Calculated properties

Ni3HgIn2 (P6/mmm, hexagonal) | r2SCAN meta-GGA | shear modulus: 48 GPa | Young's modulus (Y): 127 GPa
ZnTaO3 (P-1) | r2SCAN meta-GGA | shear modulus: 48 GPa | Young's modulus (Y): 132 GPa
Li2ZrTeO6 (R3, rhombohedral) | r2SCAN meta-GGA | shear modulus: 97 GPa | Young's modulus (Y): 235 GPa
Zn3CoSe4 (I-42m, tetragonal) | r2SCAN meta-GGA | shear modulus: 29 GPa | Young's modulus (Y): 76 GPa
Zn3Ga4N6 (P63mc, hexagonal) | r2SCAN meta-GGA | shear modulus: 90 GPa | Young's modulus (Y): 231 GPa
KNaNi2Rh2AlSi3 (P4mm, tetragonal) | r²SCAN+rVV10 | shear modulus: 30 GPa | Young's modulus (Y): 74 GPa
TiZnGa14As16 (R3m) | r2SCAN meta-GGA | shear modulus: 41 GPa | Young's modulus (Y): 104 GPa
zinc blende cadmium sulfide | r²SCAN+rVV10 | shear modulus: 16 GPa | Young's modulus (Y): 44 GPa; vs expt.: CdS (hexagonal, P63mc): shear modulus = 15 GPa (polycrystal, 293 K), Young's modulus = 42 GPa (polycrystal, 293 K)
LiRh2O4 (Pmn21, orthorhombic) | r2SCAN meta-GGA | shear modulus: 69 GPa | Young's modulus (Y): 182 GPa
LuAg3Sb2S6 (R3, rhombohedral) | r²SCAN+rVV10 | shear modulus: 10 GPa | Young's modulus (Y): 27 GPa
Ba24(BO3)8P7F (Cm, monoclinic) | r2SCAN meta-GGA | shear modulus: 27 GPa | Young's modulus (Y): 69 GPa
Hf15Ti47TaSi (Pm, monoclinic) | r2SCAN meta-GGA | shear modulus: 43 GPa | Young's modulus (Y): 115 GPa
IrPd3Al2Bi (P4/nmm, tetragonal) | DFT (PBEsol) | shear modulus: 35 GPa | Young's modulus (Y): 97 GPa
Cs2Li2SiO4 (P-1, triclinic) | r2SCAN meta-GGA | shear modulus: 22 GPa | Young's modulus (Y): 57 GPa
In4Hf9N6 (P-6m2, hexagonal) | r2SCAN meta-GGA | shear modulus: 103 GPa | Young's modulus (Y): 256 GPa
Mg2Be6PoTe7 (P-4m2, tetragonal) | r²SCAN+rVV10 | shear modulus: 25 GPa | Young's modulus (Y): 65 GPa